Relaxed structures from a DFT study of Mg on C's site next to interstitial H in C (Fd-3m)

They can include metastable forms and reference structures, such as a clean host or a free molecule. Learned potentials proposed many of the starting structures, and made any amorphous part.

A periodic cell (C255HMg, net moment 1 μB), relaxed in HSE06:
257
Lattice="-7.0913 7.0913 7.0913 7.0913 -7.0913 7.0913 7.0913 7.0913 -7.0913" pbc="T T T"
C 7.887 6.29 -4.55
C 6.193 4.438 -4.439
C 5.313 5.318 -3.546
C 3.546 7.09 -3.547
Mg 9.264 4.882 -3.054
C 4.425 4.43 -2.657
C 6.199 6.201 -2.659
C 4.433 7.976 -2.662
C 2.661 9.749 -2.662
C 7.699 4.222 -2.446
C 5.299 3.538 -1.763
C 3.543 5.317 -1.773
C 5.318 7.09 -1.773
C 3.548 8.859 -1.78
C 8.811 3.483 -1.71
C 7.044 5.315 -1.732
C 4.42 2.654 -0.881
C 2.656 4.432 -0.887
C 0.888 6.204 -0.888
C 4.428 6.202 -0.885
C 2.659 7.964 -0.901
C 7.957 2.611 -0.836
C 6.161 4.427 -0.841
C 1.77 1.785 -0.014
C 5.312 1.768 0.004
C 8.861 1.75 0.023
C 3.539 3.546 0.004
C 7.076 3.537 0.025
C 1.772 5.318 -0.001
C 5.297 5.318 0.022
C 0.004 7.091 0.002
C 3.545 7.086 -0.005
C 1.777 8.841 -0.026
C 2.655 9.711 0.841
C 9.749 -0.887 0.887
C 0.886 0.911 0.859
C 4.428 0.884 0.888
C 7.976 0.874 0.899
C 11.52 0.889 0.884
C 2.656 2.662 0.885
C 6.196 2.653 0.9
C 9.748 2.656 0.893
C 0.887 4.433 0.887
C 4.419 4.432 0.899
C 7.973 4.431 0.898
C -0.874 6.205 0.899
C 2.658 6.202 0.885
C 6.202 6.204 0.893
C 0.889 7.973 0.881
C 4.435 7.969 0.88
C -0.885 9.753 0.885
C 0.885 11.521 0.868
C 1.761 0.035 1.732
C 1.791 10.597 1.715
C -0.037 12.422 1.727
C 7.093 -1.773 1.772
C 10.636 -1.772 1.773
C 5.318 -0.001 1.773
C 8.864 -0.006 1.779
C 12.405 0.002 1.767
C -0.001 1.779 1.768
C 3.543 1.777 1.773
C 7.09 1.769 1.78
C 10.637 1.773 1.774
C -1.773 3.546 1.774
C 1.772 3.547 1.773
C 5.312 3.547 1.78
C 8.864 3.545 1.778
C 0.006 5.319 1.778
C 3.539 5.318 1.778
C 7.089 5.319 1.779
C -1.77 7.091 1.778
C 1.773 7.088 1.77
C 5.32 7.088 1.774
C 3.55 8.848 1.758
C -0.001 8.861 1.77
C 2.79 11.378 2.45
C 0.89 9.744 2.65
C 4.468 9.713 2.647
C 9.749 -2.656 2.662
C 4.43 -0.886 2.657
C 7.978 -0.889 2.661
C 11.52 -0.885 2.657
C -0.892 0.893 2.66
C 2.657 0.896 2.658
C 6.207 0.888 2.662
C 9.75 0.885 2.66
C -2.66 2.66 2.66
C 0.886 2.662 2.658
C 4.432 2.664 2.663
C 7.978 2.659 2.662
C -0.885 4.432 2.66
C 2.657 4.433 2.661
C 6.204 4.433 2.663
C -2.659 6.204 2.662
C 0.889 6.203 2.661
C 4.431 6.204 2.66
C -0.888 7.974 2.661
C 2.66 7.97 2.653
H 1.504 -1.501 2.825
C 7.092 -3.544 3.544
C 10.634 -3.545 3.547
C 5.324 -1.766 3.54
C 8.864 -1.773 3.546
C 0.001 0.002 3.546
C 7.093 0.001 3.546
C -1.774 1.775 3.543
C 1.774 1.778 3.547
C 5.338 1.795 3.549
C 8.865 1.772 3.545
C -3.545 3.545 3.545
C 0.001 3.546 3.545
C 3.545 3.549 3.547
C 7.097 3.551 3.547
C -1.772 5.317 3.545
C 1.773 5.318 3.546
C 5.317 5.319 3.546
C -0.002 7.087 3.546
C 3.544 7.089 3.544
C -1.793 8.845 3.546
C 1.766 8.854 3.539
C -0.043 10.607 3.54
C 3.591 10.59 3.483
C 3.575 0.048 3.558
C 9.748 -4.431 4.432
C 7.978 -2.658 4.431
C 4.448 -2.648 4.424
C 6.21 -0.881 4.433
C 9.749 -0.889 4.429
C 0.895 0.893 4.438
C 4.466 0.927 4.429
C 7.98 0.886 4.43
C -0.884 2.659 4.43
C 2.661 2.666 4.435
C 6.216 2.671 4.431
C -2.658 4.43 4.429
C 0.889 4.433 4.43
C 4.431 4.434 4.432
C 7.981 4.434 4.43
C -0.887 6.202 4.431
C 2.658 6.203 4.431
C 6.205 6.205 4.43
C -2.67 7.967 4.432
C 0.882 7.969 4.433
C 4.433 7.974 4.428
C -0.928 9.712 4.435
C 2.651 9.728 4.422
C 2.815 -0.647 4.605
C 7.09 -5.315 5.314
C 5.318 -3.542 5.316
C 8.862 -3.542 5.315
C 7.093 -1.771 5.318
C 5.335 0.015 5.324
C 8.865 -0.006 5.311
C 0.003 1.775 5.318
C 3.553 1.792 5.328
C 7.097 1.777 5.316
C -1.768 3.544 5.312
C 1.774 3.549 5.319
C 8.866 3.545 5.314
C 5.321 3.552 5.317
C -3.545 5.316 5.314
C 0.005 5.317 5.312
C 3.542 5.32 5.315
C 7.091 5.32 5.315
C -1.778 7.085 5.317
C 1.771 7.088 5.319
C 5.315 7.092 5.315
C -0.015 8.842 5.326
C -3.552 8.861 5.318
C 3.543 8.862 5.318
C 3.6 -1.704 5.375
C 1.794 0.06 5.367
C 4.428 -4.428 6.201
C 7.977 -4.425 6.197
C 6.208 -2.655 6.208
C 2.653 -2.648 6.233
C 0.889 -0.878 6.218
C -0.884 0.886 6.204
C 6.214 0.893 6.208
C -2.655 2.655 6.195
C 0.89 2.665 6.209
C 4.436 2.67 6.209
C 7.981 2.656 6.197
C -4.43 4.429 6.196
C -0.875 4.432 6.193
C 2.659 4.435 6.205
C 6.203 4.434 6.199
C -2.658 6.201 6.199
C 0.886 6.203 6.205
C 4.425 6.205 6.197
C -4.435 7.979 6.2
C -0.895 7.965 6.21
C 2.656 7.973 6.208
C 4.474 -0.87 6.251
C 2.657 0.934 6.253
C 5.316 -5.315 7.088
C 3.545 -3.545 7.096
C 7.092 -3.544 7.089
C 1.767 -1.766 7.107
C 5.34 -1.767 7.114
C -0.001 0.002 7.098
C 3.552 0.017 7.114
C -1.77 1.77 7.087
C 1.776 1.8 7.118
C 5.321 1.778 7.094
C -3.539 3.538 7.073
C 0.005 3.547 7.087
C 7.091 3.545 7.082
C 3.545 3.553 7.095
C -5.319 5.318 7.08
C -1.754 5.314 7.07
C 1.773 5.319 7.092
C 5.305 5.321 7.076
C -3.547 7.09 7.085
C -0.001 7.085 7.095
C 3.544 7.09 7.09
C -2.627 4.436 7.938
C 6.179 6.205 7.948
C 6.202 -4.428 7.976
C 4.436 -2.656 7.984
C 2.662 -0.88 7.989
C 0.889 0.892 7.985
C 4.437 0.895 7.99
C -0.879 2.657 7.972
C 2.658 2.675 7.993
C 0.888 4.434 7.978
C 4.428 4.436 7.975
C -4.433 6.205 7.963
C -0.885 6.202 7.975
C -3.516 5.302 8.816
C 3.546 -1.772 8.869
C 1.773 0.003 8.87
C 0.003 1.772 8.866
C 3.545 1.779 8.871
C -1.759 3.542 8.851
C 5.314 3.547 8.862
C 1.773 3.554 8.871
C -0.883 4.432 9.746
C 2.66 -2.66 9.753
C 0.889 -0.888 9.753
C -0.877 0.877 9.751
C 2.658 0.888 9.754
C 0.887 2.662 9.752
C 4.427 2.659 9.753
C 1.774 -1.774 10.637
C 0.004 -0.004 10.636
C 3.541 -0.004 10.638
C -1.755 1.755 10.631
C 1.772 1.774 10.638
C 2.658 -0.889 11.522
C 0.886 0.887 11.522
C -0.885 2.659 11.519
C 1.771 0 12.406
C 0.884 -0.885 13.289
C -0.89 0.891 13.288
C -0.006 0.006 14.169

A periodic cell (C255HMg, charge -1), relaxed in HSE06:
257
Lattice="-7.0913 7.0913 7.0913 7.0913 -7.0913 7.0913 7.0913 7.0913 -7.0913" pbc="T T T"
C 6.206 6.21 -6.2
C 7.091 5.331 -5.305
C 5.323 7.095 -5.322
C 6.202 4.437 -4.426
C 4.432 6.209 -4.432
C 7.089 3.547 -3.543
C 5.317 5.321 -3.544
C 8.861 5.318 -3.544
C 2.657 2.659 -2.659
C 6.203 2.66 -2.658
C 4.432 4.431 -2.658
C 7.975 4.432 -2.659
C 6.204 6.206 -2.659
C 4.435 7.98 -2.661
C 2.716 9.791 -2.677
C 3.544 1.773 -1.774
C 7.09 1.774 -1.774
C 1.772 3.544 -1.773
C 5.318 3.545 -1.773
C 8.862 3.545 -1.775
C 3.549 5.314 -1.776
C 7.09 5.32 -1.774
C 5.32 7.091 -1.773
C 3.556 8.866 -1.773
C 1.777 10.639 -1.77
C 1.86 7.004 -1.655
C 0.887 2.658 -0.888
C 4.432 2.659 -0.887
C 7.978 2.659 -0.889
C 2.659 4.427 -0.883
C 6.205 4.431 -0.887
C 4.436 6.204 -0.883
C 0.896 6.169 -0.847
C 2.694 7.967 -0.847
C 0.869 9.786 -0.837
C 0.001 0.002 -0.001
C 1.772 1.772 -0.001
C 5.315 1.77 -0.005
C 8.869 1.774 -0.008
C 0.002 3.542 0.001
C 3.547 3.542 0.001
C 7.094 3.548 -0.005
C 1.771 5.294 0.026
C 5.321 5.316 0.001
C -0.002 7.09 0.013
C 3.57 7.093 0.026
C 1.773 8.865 0.013
C 3.544 10.634 -0.001
C 0.006 10.674 0.041
C 0.887 0.887 0.886
C 4.409 0.88 0.863
C 7.983 0.88 0.876
C 11.549 0.891 0.86
C -0.88 2.659 0.882
C 2.658 2.657 0.888
C 6.208 2.656 0.886
C 9.766 2.665 0.866
C 0.889 4.419 0.9
C 4.435 4.428 0.89
C 7.984 4.454 0.863
C -0.887 6.206 0.892
C 2.664 6.199 0.898
C 6.206 6.205 0.888
C 0.886 7.978 0.894
C 4.444 7.975 0.9
C -0.894 9.758 0.903
C 2.658 9.75 0.892
C 0.882 11.545 0.91
C 5.274 -0.015 1.728
C 10.682 1.769 1.728
C 8.879 3.589 1.728
C 10.634 -1.77 1.774
C 1.771 0.001 1.773
C 8.865 -0.001 1.768
C 0.002 1.772 1.772
C 3.542 1.769 1.769
C 7.101 1.762 1.752
C -1.762 3.55 1.768
C 1.772 3.538 1.78
C 5.323 3.54 1.777
C 0.002 5.317 1.777
C 3.549 5.314 1.779
C 7.095 5.322 1.769
C -1.776 7.095 1.779
C 1.774 7.089 1.778
C 5.325 7.091 1.78
C -0.003 8.867 1.78
C 3.546 8.861 1.777
C -1.778 10.641 1.782
C 1.768 10.639 1.779
C 7.952 -0.941 2.616
C 6.147 0.812 2.604
C 9.805 0.912 2.616
C 8.052 2.716 2.604
C 9.746 -2.659 2.66
C 0.884 -0.881 2.666
C 4.413 -0.903 2.654
C -0.884 0.888 2.659
C 2.657 0.885 2.659
C -2.64 2.668 2.65
C 0.888 2.656 2.662
C 4.432 2.654 2.661
C -0.88 4.436 2.659
C 2.659 4.429 2.662
C 6.209 4.431 2.661
C -2.654 6.212 2.661
C 0.888 6.205 2.662
C 4.435 6.204 2.662
C -0.887 7.98 2.663
C 2.658 7.976 2.662
C 4.427 9.743 2.659
C -2.665 9.753 2.665
C 0.883 9.751 2.663
C 2.652 11.518 2.661
C 6.922 -0.248 3.383
C 9.111 1.942 3.383
C 10.634 -3.545 3.547
C 8.853 -1.776 3.539
C 0 0.003 3.548
C 3.539 -0.006 3.544
C 10.64 0.01 3.539
C -1.767 1.776 3.542
C 1.772 1.771 3.546
C 0.002 3.545 3.545
C 3.543 3.546 3.549
C -1.758 5.333 3.547
C 1.773 5.318 3.547
C 5.318 5.32 3.549
C -3.546 7.094 3.547
C 0.002 7.095 3.547
C 3.545 7.091 3.547
C -1.775 8.866 3.548
C 1.769 8.861 3.547
C 5.318 8.861 3.545
C 3.531 10.621 3.547
C 5.275 -1.82 3.552
C 5.301 1.76 3.553
C -3.499 3.588 3.552
C 7.104 3.562 3.553
Mg 7.556 1.308 3.951
C 4.406 -2.686 4.428
C 7.975 -2.663 4.431
C 2.655 -0.888 4.431
C 6.163 -0.943 4.414
C 9.747 -0.884 4.429
C 0.886 0.886 4.431
C 4.425 0.878 4.438
C -0.884 2.659 4.43
C 2.658 2.657 4.433
C 0.887 4.431 4.431
C 7.985 4.439 4.438
C -2.633 4.457 4.428
C 4.413 4.45 4.437
C -4.431 6.208 4.431
C -0.879 6.212 4.43
C 2.654 6.209 4.433
C 6.206 6.206 4.433
C -2.66 7.979 4.432
C 0.885 7.979 4.432
C 4.432 7.976 4.431
C 2.651 9.743 4.43
C 6.159 2.704 4.495
H 8.256 0.608 5.133
C 5.315 -3.552 5.315
C 3.54 -1.777 5.316
C 7.089 -1.783 5.318
C 1.771 0.002 5.316
C 5.316 -0.005 5.321
C 0.001 1.77 5.315
C 3.54 1.772 5.323
C -1.767 3.548 5.315
C 1.772 3.544 5.317
C 5.281 3.582 5.329
C -3.542 5.323 5.316
C 0.002 5.318 5.316
C 3.535 5.328 5.318
C 7.091 5.324 5.323
C -1.773 7.093 5.316
C 1.77 7.093 5.316
C 5.32 7.092 5.317
C 3.545 8.862 5.316
C 6.947 1.916 5.535
C 4.437 -4.434 6.198
C 2.658 -2.656 6.199
C 6.205 -2.664 6.204
C 0.886 -0.88 6.198
C 4.43 -0.887 6.204
C -0.886 0.885 6.204
C 2.656 0.886 6.206
C -2.655 2.658 6.204
C 0.885 2.651 6.197
C 4.416 2.663 6.218
C -4.432 4.434 6.204
C -0.885 4.426 6.198
C 2.655 4.434 6.204
C 6.201 4.447 6.218
C -6.205 6.207 6.206
C -2.663 6.205 6.199
C 0.886 6.203 6.201
C 4.43 6.208 6.204
C -4.439 7.977 6.198
C -0.887 7.977 6.202
C 2.66 7.977 6.201
C 6.169 0.903 6.255
C 5.333 -5.32 7.076
C 3.553 -3.542 7.08
C 1.772 -1.76 7.078
C 5.32 -1.772 7.09
C 0 0 7.09
C 3.541 0.002 7.095
C -1.77 1.77 7.092
C 1.77 1.771 7.091
C 5.281 1.766 7.132
C 0.001 3.53 7.076
C 3.537 3.548 7.097
C -5.321 5.322 7.095
C -1.777 5.311 7.08
C 1.77 5.314 7.085
C 5.315 5.327 7.097
C -3.559 7.091 7.078
C -0.002 7.086 7.083
C 3.549 7.093 7.085
C 4.437 -2.656 7.974
C 2.659 -0.881 7.974
C 0.885 0.886 7.977
C 4.41 0.89 8.001
C -0.887 2.652 7.973
C 2.653 2.658 7.982
C -2.663 4.426 7.974
C 0.881 4.406 7.952
C 4.428 4.435 7.982
C -4.438 6.204 7.974
C -0.893 6.189 7.957
C 2.658 6.206 7.975
C 0.004 5.273 8.819
C 3.553 -1.763 8.861
C 1.772 0.001 8.864
C 0 1.77 8.864
C 3.532 1.772 8.877
C -1.778 3.535 8.86
C 1.768 3.541 8.86
C -3.557 5.311 8.861
C 2.675 -2.64 9.745
C 0.884 2.656 9.75
C -0.896 4.413 9.742
C 0.888 -0.885 9.75
C -0.884 0.884 9.753
C 2.653 0.888 9.757
C 1.778 -1.767 10.635
C 0.001 0 10.637
C 1.769 1.772 10.639
C -0.004 3.539 10.634
C 0.886 0.886 11.522
C -0.887 2.656 11.521
C 1.77 0.001 12.407
C 0.003 1.771 12.406
C -0.879 0.887 13.289

A periodic cell (C255HMg, charge +1, net moment 2 μB), relaxed in DD-r2SCAN (17.3% exact exchange):
257
Lattice="-7.0913 7.0913 7.0913 7.0913 -7.0913 7.0913 7.0913 7.0913 -7.0913" pbc="T T T"
C 7.083 5.316 -5.316
C 6.202 4.43 -4.43
C 9.762 4.401 -4.4
C 7.948 6.207 -4.387
C 6.183 7.984 -4.416
C 7.095 3.547 -3.546
C 10.639 3.522 -3.522
C 5.314 5.321 -3.543
C 7.054 7.095 -3.505
C 5.306 8.869 -3.536
C 6.21 2.662 -2.662
C 4.432 4.437 -2.662
C 7.979 4.431 -2.654
C 2.658 6.204 -2.658
C 4.426 7.976 -2.653
C 9.753 2.648 -2.648
C 6.187 6.206 -2.639
C 3.567 1.82 -1.82
C 7.102 1.778 -1.777
C 10.636 1.767 -1.766
C 8.867 3.544 -1.769
C 1.776 3.552 -1.775
C 5.327 3.557 -1.777
C 3.545 5.321 -1.772
C 7.091 5.321 -1.767
C 1.772 7.088 -1.772
C 5.308 7.092 -1.761
C 3.542 8.859 -1.773
C 2.719 0.949 -0.949
C 6.224 0.894 -0.893
C 9.751 0.884 -0.884
C 13.29 0.887 -0.887
C 0.885 2.665 -0.887
C 4.447 2.68 -0.893
C 7.984 2.662 -0.886
C 11.522 2.658 -0.883
C 2.66 4.436 -0.886
C 6.21 4.438 -0.885
C 0.888 6.204 -0.884
C 4.428 6.206 -0.881
C 2.658 7.974 -0.886
C 6.201 7.977 -0.88
C 4.432 9.746 -0.884
C 2.657 11.478 -0.915
C 3.79 0.178 -0.178
C 1.594 12.165 -0.178
C 7.099 0.001 -0.001
C 10.634 -0.001 0.001
C 14.149 -0.008 0.008
C 1.78 1.806 0.008
C 5.359 1.81 -0.003
C 8.866 1.773 0
C 12.403 1.776 0.004
C -0.003 3.552 0.004
C 3.551 3.556 -0.002
C 7.102 3.555 0
C 1.773 5.32 0.001
C 5.319 5.321 0.001
C 0 7.088 0
C 3.543 7.09 0.003
C 1.771 8.856 -0.001
C 5.319 8.86 0.004
C 3.547 10.624 0.005
Mg 2.159 -0.387 0.386
C 6.213 -0.888 0.888
C 9.75 -0.886 0.887
C 13.281 -0.893 0.893
C 0.823 0.949 0.947
C 4.476 0.915 0.885
C 7.981 0.886 0.886
C 11.519 0.886 0.888
C 2.665 2.673 0.893
C 6.224 2.677 0.886
C 9.75 2.659 0.886
C 0.886 4.436 0.888
C 4.434 4.436 0.887
C 7.983 4.436 0.886
C -0.886 6.204 0.886
C 2.659 6.205 0.887
C 6.205 6.205 0.887
C 0.886 7.974 0.886
C 4.432 7.975 0.888
C 2.66 9.741 0.888
C 0.857 11.478 0.885
H 3.072 -1.3 1.301
C 7.097 -1.776 1.776
C 10.634 -1.771 1.771
C 5.331 -0.005 1.775
C 8.865 -0.002 1.772
C 12.399 0.002 1.779
C -0.048 1.82 1.795
C 3.547 1.78 1.775
C 7.096 1.773 1.77
C 10.634 1.772 1.773
C 5.321 3.549 1.77
C 8.865 3.544 1.77
C 1.77 3.556 1.779
C 0 5.321 1.773
C 3.543 5.32 1.771
C 7.091 5.318 1.771
C 1.775 7.09 1.772
C 5.318 7.089 1.773
C -0.001 8.859 1.77
C 3.548 8.858 1.776
C 1.777 10.624 1.775
C 3.656 -1.883 1.883
C 1.594 0.178 2.017
C 6.215 -2.665 2.665
C 9.751 -2.654 2.655
C 4.463 -0.899 2.691
C 7.98 -0.888 2.66
C 11.518 -0.887 2.662
C 2.656 0.915 2.704
C 6.209 0.885 2.66
C 9.749 0.881 2.656
C 0.879 2.68 2.675
C 4.433 2.662 2.661
C 7.978 2.654 2.654
C 11.518 2.662 2.66
C -0.89 4.437 2.66
C 2.659 4.436 2.662
C 6.202 4.431 2.654
C 9.75 4.43 2.655
C 0.891 6.206 2.656
C 4.427 6.204 2.655
C 7.977 6.203 2.655
C -0.881 7.976 2.654
C 2.66 7.975 2.66
C 6.206 7.975 2.658
C 0.888 9.746 2.66
C 4.437 9.74 2.665
C 7.097 -3.549 3.55
C 10.638 -3.534 3.534
C 8.865 -1.772 3.546
C 7.094 -0.004 3.547
C 10.634 -0.001 3.547
C 5.317 1.769 3.545
C 8.863 1.761 3.536
C 3.542 3.549 3.549
C 7.086 3.536 3.534
C 10.634 3.543 3.542
C -1.771 5.321 3.542
C 1.773 5.321 3.547
C 5.306 5.316 3.534
C 8.862 5.312 3.536
C 0.011 7.092 3.536
C 3.545 7.089 3.546
C 7.088 7.087 3.54
C -1.764 8.869 3.534
C 1.776 8.86 3.547
C 5.322 8.858 3.55
C 1.777 -1.775 3.559
C 5.341 -1.775 3.569
C 3.547 -0.005 3.559
C 1.769 1.81 3.587
C -0.005 3.557 3.555
C 6.207 -4.435 4.435
C 9.754 -4.411 4.411
C 4.437 -2.665 4.443
C 7.98 -2.658 4.434
C 2.66 -0.888 4.441
C 6.216 -0.89 4.444
C 4.432 0.885 4.437
C 7.977 0.88 4.429
C 9.749 2.639 4.415
C -0.89 2.662 4.438
C 6.201 2.653 4.429
C -2.658 4.43 4.43
C 0.887 4.438 4.438
C 4.426 4.431 4.43
C 7.97 4.416 4.411
C -0.867 6.206 4.415
C 2.659 6.205 4.433
C 6.183 6.201 4.411
C -2.644 7.984 4.411
C 0.892 7.977 4.429
C 4.43 7.975 4.434
C 0.879 0.894 4.452
C 2.658 2.677 4.452
C 7.094 -5.322 5.322
C 5.322 -3.549 5.325
C 3.548 -1.776 5.325
C 7.097 -1.773 5.325
C 1.771 0.001 5.327
C 5.319 -0.004 5.322
C -0.005 1.778 5.33
C 3.542 1.773 5.324
C 7.086 1.761 5.314
C -1.774 3.547 5.323
C 5.306 3.536 5.314
C 8.86 3.505 5.282
C 1.772 3.555 5.33
C -3.544 5.316 5.311
C 0.005 5.321 5.319
C 3.543 5.318 5.319
C 7.043 5.297 5.271
C -1.733 7.095 5.282
C 1.775 7.091 5.319
C 5.312 7.087 5.316
C 7.914 6.145 6.142
C 2.66 -2.66 6.208
C 6.206 -2.658 6.208
C 0.886 -0.885 6.209
C 4.432 -0.888 6.208
C 2.658 0.886 6.209
C 6.201 0.88 6.206
C 7.97 2.64 6.198
C 0.886 2.662 6.212
C 4.426 2.654 6.206
C -0.882 4.431 6.207
C 2.658 4.436 6.211
C 6.183 4.416 6.198
C -2.615 6.207 6.176
C 0.89 6.206 6.206
C 4.427 6.203 6.205
C 3.545 -3.545 7.093
C 1.775 -1.771 7.093
C 5.318 -1.772 7.093
C 0 0 7.094
C 3.543 -0.002 7.093
C 1.772 1.773 7.094
C 5.308 1.761 7.091
C 0.003 3.544 7.095
C 3.542 3.544 7.093
C 7.054 3.505 7.088
C -1.761 5.316 7.097
C 1.774 5.32 7.094
C 5.308 5.312 7.09
C 6.183 -4.411 7.982
C 4.427 -2.654 7.979
C 2.659 -0.886 7.978
C 0.888 0.884 7.979
C 4.428 0.881 7.977
C -0.876 2.648 7.981
C 6.187 2.639 7.977
C 2.658 2.659 7.978
C -2.628 4.401 7.99
C 0.889 4.432 7.979
C 4.427 4.43 7.978
C 5.306 -3.534 8.866
C 3.543 -1.771 8.862
C 1.773 -0.001 8.862
C 5.319 -0.001 8.862
C 0.006 1.767 8.864
C 3.545 1.772 8.862
C -1.75 3.522 8.867
C 1.774 3.546 8.864
C 5.314 3.543 8.862
C 4.434 -0.887 9.746
C 2.66 0.886 9.747
C 0.889 2.658 9.75
C 4.432 2.662 9.746
C 3.551 0.002 10.627
C 1.776 1.776 10.631
C 2.665 -0.893 11.509
C 0.885 0.887 11.518
C 1.78 -0.008 12.377
